Q: What does r2SCAN give for an O atom (bonded to 3 In and 1 Zn; 3.68 Å from the defect) at interstitial H (charge -1; as H on metal; nearest metals In at 1.9 Å, In at 2.2 Å, Ga at 2.6 Å, Ga at 2.6 Å and Zn at 2.8 Å) in a-InGaZnO4 (remark: such values missed their lab check; a learned potential made the glass; usually not the lowest form at this charge)?
A: The quadrupole coupling C_Q of ¹⁷O is 2.99 MHz and the field-gradient asymmetry η is 0.36.